compound, system, method, remark, result
adsorbed CH3CH2CH2CH2 on Ru(10-11), -, RPBE//rev-vdW-DF2, the same calculation in rev-vdW-DF2 missed its lab check, formation energy relative to CH4(g) and H2(g) 3.13 eV
BHOC(CF3)(CHC(CF3)(O)) adsorbed on Rh(111), -, optB88-vdW//rev-vdW-DF2, the same calculation in rev-vdW-DF2 missed its lab check, "formation energy relative to BH3(g), H2O(g), CH4(g), HF(g) and H2(g) 5.52 eV"
F on O's site in amorphous InGaZnO4 of low density (4.75 g/cm³), "mean over 4 sites with 1 In + 1 Ga around the defect's anion, Fermi level at the conduction band minimum, against ½F2 and ½O2", HSE, "a learned potential made the glass; not checked against measurements; some of its traps are shallow in r2SCAN, and may ionise in a larger cell", "defect formation energy, q = -1 -0.15 eV"
adsorbed CH2C(C)O on Mo(110), -, r²SCAN+rVV10//rev-vdW-DF2, the same calculation in rev-vdW-DF2 missed its lab check, "formation energy relative to CH4(g), H2O(g) and H2(g) 2.40 eV"
adsorbed AlF2 on Ir(111), -, RPBE//rev-vdW-DF2, the same calculation in rev-vdW-DF2 missed its lab check, formation energy E_f with respect to solid aluminum and gaseous HF and H2 -3.53 eV
SiCl2SiCl3 surface species on NiSi(010) with Ni and Si in the outermost layer (axis lengths b < a < c), -, rev-vdW-DF2, this method missed its lab check, "formation energy relative to HCl(g), SiH4(g) and H2(g) -5.43 eV"
CH3C(CH2)N bound to the silicon-terminated (10-11) face of hexagonal-phase MoSi2, -, r²SCAN+rVV10//rev-vdW-DF2, the same calculation in rev-vdW-DF2 missed its lab check, "formation energy relative to CH4(g), NH3(g) and H2(g) 2.40 eV"
Ti(CH3CH(CH3)O)2 adsorbed on Al-terminated γ-TiAl(110), -, RPBE//rev-vdW-DF2, the same calculation in rev-vdW-DF2 missed its lab check; may include the slab's own magnetism, "formation energy relative to Ti(s), CH4(g), H2O(g) and H2(g) 2.61 eV"
adsorbed SiCl(CH3)2 on Co(0001), -, RPBE//rev-vdW-DF2, "the same calculation in rev-vdW-DF2 missed its lab check; some starts fell apart, so it may be short-lived", "energy of formation from CH4(g), SiH4(g), HCl(g) and H2(g) -0.27 eV"